According to r2SCAN+rVV10, I_S (site 3 of 3) in CaPS3 (P2_1/c) (1 of 24 replaced) has a net spin magnetization integrated over the cell of 1 μ_B and a maximum spin magnetic moment on a single atom of 0.230 μ_B.